Computed values

cobalt aluminide in Pm-3m, #221, isolated [100] wire in vacuum, 1.74 nm in diameter,, 60 atoms/cell, cell formula Al30Co30, 300 K, I ∥ wire axis
functional: PBEsol
remark: not checked against measurements; the k-mesh may miscount a channel
ballistic conductance: 17.7 G₀
area-normalized ballistic conductance: 0.573 ×10¹⁵ S/m²
conductance per unit cross section relative to bulk in the ballistic limit: 1.18
conductivity normalised by its bulk value at the same constant τ: 0.719
percentage of ballistic conductance from the spin channel that dominates transport: 50 %

tungsten in Im-3m, #229, isolated [111] wire in vacuum, 0.86 nm in diameter,, 10-atom repeat unit, axial transport at 300 K
functional: PBEsol on rescaled r²SCAN geometries
remark: not checked against measurements
ballistic conductance Gb with EF shifted by -0.2 eV: 9.39 G₀
ballistic conductance Gb with EF shifted by -0.1 eV: 9.91 G₀
ballistic conductance Gb with EF shifted by +0.1 eV: 12.8 G₀
ballistic conductance Gb with EF shifted by +0.2 eV: 12.9 G₀

scandium trialuminide in Pm-3m, #221, isolated [111] wire in vacuum, 1.68 nm in diameter,, 92 atoms/cell, cell formula Al69Sc23, 300 K, I ∥ wire axis
functional: r2SCAN
remark: not checked against measurements; the k-mesh may miscount a channel
ballistic conductance Gb with EF shifted by -0.2 eV: 6.46 G₀
ballistic conductance Gb with EF shifted by -0.1 eV: 5.72 G₀
ballistic conductance Gb with EF shifted by +0.1 eV: 5.45 G₀
ballistic conductance Gb with EF shifted by +0.2 eV: 5.45 G₀

ruthenium monosilicide in Pm-3m, #221, isolated [100] wire in vacuum, 0.47 nm in diameter,, 4 atoms/cell, cell formula Ru2Si2, 300 K, I ∥ wire axis
functional: PBEsol + non-self-consistent spin-orbit coupling on rescaled r²SCAN geometries
remark: not checked against measurements
ballistic conductance Gb with EF shifted by -0.2 eV: 2.96 G₀
ballistic conductance Gb with EF shifted by -0.1 eV: 3.04 G₀
ballistic conductance Gb with EF shifted by +0.1 eV: 3.06 G₀
ballistic conductance Gb with EF shifted by +0.2 eV: 3.66 G₀

TiAl in P4/mmm, free-standing 0.95 nm diameter [001] nanowire, indices of the four-atom cell, 18 atoms per repeat, as Al9Ti9, 300 K, current along the wire
functional: r2SCAN
remark: not checked against measurements; magnetic here, unlike the bulk, perhaps spuriously; a lower magnetic state may have been missed
ballistic conductance Gb with EF shifted by -0.2 eV: 4.07 G₀
ballistic conductance Gb with EF shifted by -0.1 eV: 2.95 G₀
ballistic conductance Gb with EF shifted by +0.1 eV: 2.96 G₀
ballistic conductance Gb with EF shifted by +0.2 eV: 4.61 G₀

niobium in Im-3m, #229, isolated [111] wire in vacuum, 0.99 nm in diameter,, 12-atom repeat unit, axial transport at 300 K
functional: PBEsol + non-self-consistent spin-orbit coupling on rescaled r²SCAN geometries
remark: not checked against measurements; the relaxation wasn't fully converged; functionals differ widely on its moments
ballistic conductance: 12.5 G₀
area-normalized ballistic conductance: 1.30 ×10¹⁵ S/m²
conductance per unit cross section relative to bulk in the ballistic limit: 0.677
conductivity normalised by its bulk value at the same constant τ: 0.398

gold in Fm-3m, #225, isolated [111] wire in vacuum, 1.47 nm in diameter,, 69-atom repeat unit, axial transport at 300 K
functional: PBEsol on rescaled r²SCAN geometries
remark: not checked against measurements; the k-mesh may miscount a channel
ballistic conductance: 13.1 G₀
area-normalized ballistic conductance: 0.612 ×10¹⁵ S/m²
conductance per unit cross section relative to bulk in the ballistic limit: 0.715
conductivity normalised by its bulk value at the same constant τ: 0.421

nickel monoaluminide in Pm-3m, #221, isolated [111] wire in vacuum, 1.27 nm in diameter,, 54 atoms/cell, cell formula Al27Ni27, 300 K, I ∥ wire axis
functional: PBEsol on rescaled r²SCAN geometries
remark: not checked against measurements
ballistic conductance Gb with EF shifted by -0.2 eV: 12.7 G₀
ballistic conductance Gb with EF shifted by -0.1 eV: 12.0 G₀
ballistic conductance Gb with EF shifted by +0.1 eV: 15.6 G₀
ballistic conductance Gb with EF shifted by +0.2 eV: 15.2 G₀

AlIr in Pm-3m, #221, isolated [100] wire in vacuum, 1.47 nm in diameter,, 38 atoms/cell, cell formula Al19Ir19, 300 K, I ∥ wire axis
functional: r2SCAN
remark: not checked against measurements
ballistic conductance Gb with EF shifted by -0.2 eV: 14.6 G₀
ballistic conductance Gb with EF shifted by -0.1 eV: 13.6 G₀
ballistic conductance Gb with EF shifted by +0.1 eV: 15.0 G₀
ballistic conductance Gb with EF shifted by +0.2 eV: 15.0 G₀

tungsten carbide in P-6m2, #187, isolated [2-1-10] wire in vacuum, 1.09 nm in diameter,, 26 atoms/cell, cell formula W13C13, 300 K, I ∥ wire axis
functional: PBEsol on rescaled r²SCAN geometries
remark: not checked against measurements; functionals differ widely on its moments; its moments gain little, and may vanish with more k-points
ballistic conductance: 7.91 G₀
area-normalized ballistic conductance: 0.664 ×10¹⁵ S/m²
conductance per unit cross section relative to bulk in the ballistic limit: 2.19
conductivity normalised by its bulk value at the same constant τ: 1.78
majority-spin fraction of the ballistic conductance: 50 %

molybdenum in Im-3m, #229, isolated [100] wire in vacuum, 1.01 nm in diameter,, 16-atom repeat unit, axial transport at 300 K
functional: r2SCAN
remark: not checked against measurements
ballistic conductance: 14.2 G₀
area-normalized ballistic conductance: 1.39 ×10¹⁵ S/m²
conductance per unit cross section relative to bulk in the ballistic limit: 1.13
conductivity normalised by its bulk value at the same constant τ: 0.712

molybdenum disilicide in I4/mmm, #139, isolated [110] wire in vacuum, 0.95 nm in diameter,, 24 atoms/cell, cell formula Mo8Si16, 300 K, I ∥ wire axis
functional: RPBE on rescaled r²SCAN geometries
remark: not checked against measurements; partly reconstructed from the ideal cut; functionals differ widely on its moments; the k-mesh may miscount a channel
ballistic conductance: 3.94 G₀
area-normalized ballistic conductance: 0.423 ×10¹⁵ S/m²
conductance per unit cross section relative to bulk in the ballistic limit: 3.66
conductivity normalised by its bulk value at the same constant τ: 1.54

Co in Fm-3m, free-standing 0.56 nm diameter [111] nanowire, 14 atoms per repeat, 300 K, current along the wire
functional: RPBE on rescaled PBEsol geometries
remark: not checked against measurements; a lower magnetic state may have been missed; very sensitive to the Fermi level
ballistic conductance Gb with EF shifted by -0.2 eV: 1.79 G₀
ballistic conductance Gb with EF shifted by -0.1 eV: 1.31 G₀
ballistic conductance Gb with EF shifted by +0.1 eV: 3.51 G₀
ballistic conductance Gb with EF shifted by +0.2 eV: 3.60 G₀

niobium arsenide in I4_1md, #109, isolated [100] wire in vacuum, 0.81 nm in diameter,, 10 atoms/cell, cell formula Nb5As5, 300 K, I ∥ wire axis
functional: r2SCAN
remark: not checked against measurements; very sensitive to the Fermi level
ballistic conductance Gb with EF shifted by -0.2 eV: 2.24 G₀
ballistic conductance Gb with EF shifted by -0.1 eV: 2.01 G₀
ballistic conductance Gb with EF shifted by +0.1 eV: 3.77 G₀
ballistic conductance Gb with EF shifted by +0.2 eV: 3.97 G₀

RuAl in Pm-3m, free-standing 1.33 nm diameter [111] nanowire, 54 atoms per repeat, as Al27Ru27, 300 K, current along the wire
functional: RPBE on rescaled r²SCAN geometries
remark: not checked against measurements; functionals differ widely on its moments; the k-mesh may miscount a channel
ballistic conductance: 9.80 G₀
area-normalized ballistic conductance: 0.534 ×10¹⁵ S/m²
conductance per unit cross section relative to bulk in the ballistic limit: 0.395
conductivity normalised by its bulk value at the same constant τ: 0.125
majority-spin fraction of the ballistic conductance: 49 %

palladium silicide in P-62m, #189, isolated [0001] wire in vacuum, 0.45 nm in diameter,, 4 atoms/cell, cell formula Pd2Si2, 300 K, I ∥ wire axis
functional: PBEsol + non-self-consistent spin-orbit coupling on rescaled r²SCAN geometries
remark: not checked against measurements; partly reconstructed from the ideal cut; gapped, so only thermal carriers conduct and the value is very unsure
ballistic conductance: 0.0013 G₀
area-normalized ballistic conductance: 0.0006 ×10¹⁵ S/m²
conductance per unit cross section relative to bulk in the ballistic limit: 0.0013
conductivity normalised by its bulk value at the same constant τ: 0.0002

rhodium metal in Fm-3m, #225, isolated [111] wire in vacuum, 0.8 nm in diameter,, 24-atom repeat unit, axial transport at 300 K
functional: RPBE on rescaled r²SCAN geometries
remark: not checked against measurements
ballistic conductance: 4.70 G₀
area-normalized ballistic conductance: 0.709 ×10¹⁵ S/m²
conductance per unit cross section relative to bulk in the ballistic limit: 0.328
conductivity normalised by its bulk value at the same constant τ: 0.0982
majority-spin fraction of the ballistic conductance: 63 %

rhodium silicide in P2_13, #198, isolated [110] wire in vacuum, 1.16 nm in diameter,, 54 atoms/cell, cell formula Rh27Si27, 300 K, I ∥ wire axis
functional: RPBE on rescaled r²SCAN geometries
remark: not checked against measurements
ballistic conductance: 2.47 G₀
area-normalized ballistic conductance: 0.179 ×10¹⁵ S/m²
conductance per unit cross section relative to bulk in the ballistic limit: 1.72
conductivity normalised by its bulk value at the same constant τ: 0.762

copper dialuminide in I4/mcm, #140, isolated [110] wire in vacuum, 0.8 nm in diameter,, 30 atoms/cell, cell formula Al20Cu10, 300 K, I ∥ wire axis
functional: r2SCAN
remark: not checked against measurements
ballistic conductance: 3.92 G₀
area-normalized ballistic conductance: 0.598 ×10¹⁵ S/m²
conductance per unit cross section relative to bulk in the ballistic limit: 0.683
conductivity normalised by its bulk value at the same constant τ: 0.295

tantalum nitride in P-6m2, #187, isolated [10-10] wire in vacuum, 0.73 nm in diameter,, 20 atoms/cell, cell formula Ta10N10, 300 K, I ∥ wire axis
functional: RPBE on rescaled r²SCAN geometries
remark: not checked against measurements
ballistic conductance Gb with EF shifted by -0.2 eV: 1.40 G₀
ballistic conductance Gb with EF shifted by -0.1 eV: 1.28 G₀
ballistic conductance Gb with EF shifted by +0.1 eV: 0.953 G₀
ballistic conductance Gb with EF shifted by +0.2 eV: 0.863 G₀

titanium disilicide in Fddd, #70, isolated [010] wire in vacuum, 1.32 nm in diameter,, bulk lattice parameters ordered a < b < c, periodic unit Ti27Si54 with 81 atoms, at 300 K, I ∥ wire axis
functional: PBEsol on rescaled r²SCAN geometries
remark: not checked against measurements; partly reconstructed from the ideal cut; the k-mesh may miscount a channel
ballistic conductance: 5.54 G₀
area-normalized ballistic conductance: 0.315 ×10¹⁵ S/m²
conductance per unit cross section relative to bulk in the ballistic limit: 0.527
conductivity normalised by its bulk value at the same constant τ: 0.170

tungsten disilicide in I4/mmm, #139, isolated [110] wire in vacuum, 0.48 nm in diameter,, 6 atoms/cell, cell formula W2Si4, 300 K, I ∥ wire axis
functional: PBEsol on rescaled r²SCAN geometries
remark: not checked against measurements; partly reconstructed from the ideal cut; run without spin, though it may be magnetic
ballistic conductance: 1.71 G₀
area-normalized ballistic conductance: 0.748 ×10¹⁵ S/m²
conductance per unit cross section relative to bulk in the ballistic limit: 5.44
conductivity normalised by its bulk value at the same constant τ: 3.52

iridium in Fm-3m, #225, isolated [111] wire in vacuum, 0.44 nm in diameter,, 7-atom repeat unit, axial transport at 300 K
functional: RPBE on rescaled r²SCAN geometries
remark: not checked against measurements
ballistic conductance Gb with EF shifted by -0.2 eV: 1.77 G₀
ballistic conductance Gb with EF shifted by -0.1 eV: 0.951 G₀
ballistic conductance Gb with EF shifted by +0.1 eV: 0.835 G₀
ballistic conductance Gb with EF shifted by +0.2 eV: 1.18 G₀

AlPt in P2_13, #198, isolated [111] wire in vacuum, 0.42 nm in diameter,, 8 atoms/cell, cell formula Al4Pt4, 300 K, I ∥ wire axis
functional: RPBE on rescaled r²SCAN geometries
remark: not checked against measurements; partly reconstructed from the ideal cut; gapped, so only thermal carriers conduct and the value is very unsure
ballistic conductance: 0.0007 G₀
area-normalized ballistic conductance: 0.0004 ×10¹⁵ S/m²
conductance per unit cross section relative to bulk in the ballistic limit: 0.0017
conductivity normalised by its bulk value at the same constant τ: 0.0005

nickel monosilicide in Pnma, #62, isolated [010] wire in vacuum, 1.28 nm in diameter,, 36 atoms/cell, cell formula Ni18Si18, 300 K, I ∥ wire axis
functional: RPBE on rescaled r²SCAN geometries
remark: not checked against measurements
ballistic conductance: 8.32 G₀
area-normalized ballistic conductance: 0.487 ×10¹⁵ S/m²
conductance per unit cross section relative to bulk in the ballistic limit: 0.865
conductivity normalised by its bulk value at the same constant τ: 0.498

TaP in I41md, free-standing 1.2 nm diameter [100] nanowire, 24 atoms per repeat, as Ta12P12, 300 K, current along the wire
functional: PBEsol on rescaled r²SCAN geometries
remark: not checked against measurements; functionals differ widely on its moments; another spin state competes; the k-mesh may miscount a channel
ballistic conductance Gb with EF shifted by -0.2 eV: 4.63 G₀
ballistic conductance Gb with EF shifted by -0.1 eV: 5.19 G₀
ballistic conductance Gb with EF shifted by +0.1 eV: 5.69 G₀
ballistic conductance Gb with EF shifted by +0.2 eV: 5.61 G₀

niobium phosphide in I4_1md, #109, isolated [100] wire in vacuum, 0.49 nm in diameter,, 4 atoms/cell, cell formula Nb2P2, 300 K, I ∥ wire axis
functional: r2SCAN
remark: not checked against measurements; gapped, so only thermal carriers conduct and the value is very unsure
ballistic conductance: 0.0073 G₀
area-normalized ballistic conductance: 0.0029 ×10¹⁵ S/m²
conductance per unit cross section relative to bulk in the ballistic limit: 0.0484
conductivity normalised by its bulk value at the same constant τ: 0.0131

cobalt monosilicide in P2_13, #198, isolated [110] wire in vacuum, 0.81 nm in diameter,, 30 atoms/cell, cell formula Co15Si15, 300 K, I ∥ wire axis
functional: RPBE on rescaled r²SCAN geometries
remark: not checked against measurements
ballistic conductance Gb with EF shifted by -0.2 eV: 1.80 G₀
ballistic conductance Gb with EF shifted by -0.1 eV: 0.867 G₀
ballistic conductance Gb with EF shifted by +0.1 eV: 1.62 G₀
ballistic conductance Gb with EF shifted by +0.2 eV: 1.62 G₀

aluminum in Fm-3m, #225, isolated [100] wire in vacuum, 2.11 nm in diameter,, 88-atom repeat unit, axial transport at 300 K
functional: r2SCAN
remark: not checked against measurements; the k-mesh may miscount a channel
ballistic conductance Gb with EF shifted by -0.2 eV: 49.6 G₀
ballistic conductance Gb with EF shifted by -0.1 eV: 48.7 G₀
ballistic conductance Gb with EF shifted by +0.1 eV: 45.3 G₀
ballistic conductance Gb with EF shifted by +0.2 eV: 44.1 G₀

titanium trialuminide in I4/mmm, #139, isolated [100] wire in vacuum, 0.46 nm in diameter,, D022 structure, 4 atoms per repeat, as Al3Ti, 300 K, current along the wire
functional: PBEsol on rescaled r²SCAN geometries
remark: not checked against measurements; functionals differ widely on its moments; very sensitive to the Fermi level
ballistic conductance: 2.44 G₀
area-normalized ballistic conductance: 1.16 ×10¹⁵ S/m²
conductance per unit cross section relative to bulk in the ballistic limit: 2.11
conductivity normalised by its bulk value at the same constant τ: 1.34
majority-spin fraction of the ballistic conductance: 40 %

nickel disilicide in Fm-3m, #225, isolated [100] wire in vacuum, 0.43 nm in diameter,, 6 atoms/cell, cell formula Ni2Si4, 300 K, I ∥ wire axis
functional: RPBE on rescaled r²SCAN geometries
remark: not checked against measurements; partly reconstructed from the ideal cut
ballistic conductance Gb with EF shifted by -0.2 eV: 1.20 G₀
ballistic conductance Gb with EF shifted by -0.1 eV: 0.882 G₀
ballistic conductance Gb with EF shifted by +0.1 eV: 1.35 G₀
ballistic conductance Gb with EF shifted by +0.2 eV: 1.98 G₀

Ag in Fm-3m, free-standing 0.56 nm diameter [111] nanowire, 10 atoms per repeat, 300 K, current along the wire
functional: PBEsol + non-self-consistent spin-orbit coupling on rescaled r²SCAN geometries
remark: not checked against measurements; partly reconstructed from the ideal cut
ballistic conductance: 3.00 G₀
area-normalized ballistic conductance: 0.980 ×10¹⁵ S/m²
conductance per unit cross section relative to bulk in the ballistic limit: 1.11
conductivity normalised by its bulk value at the same constant τ: 0.996